Calculated properties

At the PBEsol level, HfTaGaC (P-3m1) (-0.5% biaxial strain in the (11-20) plane) shows a calculated bandgap of 0.00 eV.